Calculated properties

crystal & space group & case & method & remark & result \\
\hline
Ti$_4$N & Pm$\bar{3}$m & - & r2SCAN meta-GGA & - & density of states within about 0.4 eV of the Fermi energy 0.956 states/eV per atom \\
HfZrAsP & P$\bar{3}$m1 & Hf-site Ta, substitution level 1/8 & r2SCAN+SOC & - & density of states within about 0.4 eV of the Fermi energy 0.265 states/eV per atom \\
Fe5Co3 & R-3m & Ru substituting for Fe (next to 5 Co and 3 Fe), 1 in 20 & GAM & - & density of states within about 0.4 eV of the Fermi energy 0.501 states/eV per atom; spin polarization near the Fermi level -42.89 %; total magnetic moment per cell 76.41 μB; largest atomic spin magnetic moment 2.907 μB \\
CuZnRhO$_4$ & Imma & Zn-site Au, substitution level 1/4 & GGA-PBEsol & - & density of states within about 0.4 eV of the Fermi energy 0.610 states/eV per atom \\
InBiO$_2$ & R$\bar{3}$m & In-site Pb, substitution level 1/7 & OFR2 & - & density of states within about 0.4 eV of the Fermi energy 0.132 states/eV per atom \\
Si4C & C2/m & - & DFT-LDA & - & density of states within about 0.4 eV of the Fermi energy 0.146 states/eV per atom \\
ThSiSe & I4/mmm & Si-site Ni, substitution level 1/10 & GGA-PBEsol & doubtful & density of states within about 0.4 eV of the Fermi energy 0.322 states/eV per atom \\
La$_2$Ir$_2$Pt$_2$P$_3$ & I$\bar{4}$m2 & neutral vacancy on the Pt sublattice, cell size N$_{atoms}$ = 36 & HSE06 hybrid DFT & - & density of states within about 0.4 eV of the Fermi energy 0.256 states/eV per atom \\
W$_3$Co$_2$Rh & P$\bar{1}$ & - & GGA-PBEsol & - & density of states within about 0.4 eV of the Fermi energy 0.842 states/eV per atom \\
La$_3$Y$_2$GaSe$_4$ & Cm & - & GGA-PBEsol & - & density of states within about 0.4 eV of the Fermi energy 0.450 states/eV per atom; ΔH$_{mix}$ relative to La$_5$GaSe$_4$ (I4/m) and Y$_5$GaSe$_4$ (I4/m) 17.45 meV atom⁻¹ \\
Hf$_2$GaBi$_3$ & P$\bar{4}$m2 & neutral O in an interstitial position, cell size N$_{atoms}$ = 24 & HSE06 hybrid DFT & - & density of states within about 0.4 eV of the Fermi energy 0.360 states/eV per atom \\
Ba$_3$Mg$_6$Pt$_3$AgAu$_2$ & Fmm2 & - & r2SCAN meta-GGA & - & density of states within about 0.4 eV of the Fermi energy 0.413 states/eV per atom; maximum zone-centre phonon frequency ω$_{max}$ of the modelled cell 279.1 cm^-1; ΔH$_{mix}$ relative to BaMg$_2$PtAu (I4mm) and BaMg$_2$PtAg (I4mm) 0.204 meV atom⁻¹ \\
Zr$_2$Ni$_3$Ir & R$\bar{3}$m & - & r2SCAN+rVV10 & - & density of states within about 0.4 eV of the Fermi energy 0.903 states/eV per atom \\
RhPtPd$_6$ & P4/mmm & - & TM & - & density of states within about 0.4 eV of the Fermi energy 1.658 states/eV per atom \\
Rh$_2$PdAl$_3$ & P4/mmm & - & r2SCAN meta-GGA & - & density of states within about 0.4 eV of the Fermi energy 0.305 states/eV per atom \\
La4RhPtTe2 & P2/m & neutral La vacancy (next to 2 Pt, 1 Rh and 3 Te), 32-atom cell & HSE06 hybrid DFT & - & density of states within about 0.4 eV of the Fermi energy 0.512 states/eV per atom \\